Simulation summary

compound  symmetry  theory  volume per atom [Å3/atom]
rhombohedral SbIn3O6  R3  PBEsol  13.3